Q: What does TASK give for C₂₆H₁₈Se₂ [No. 2] (at 0.5 GPa) (remark: doubtful)?
A: The average electron effective mass is 6.79 mₑ.

Q: What does PBEsol give for ZnNiC₄N₄ [No. 132] (at 3 GPa)?
A: The average electron effective mass is 1.68 mₑ.

Task: estimate the LDA result for Ca₂SrAs₂ [No. 164].
Answer: average electron effective mass 0.64 mₑ

Task: estimate the mTASK result for Pb₂SrTe₃ [No. 164].
Answer: average electron effective mass 0.26 mₑ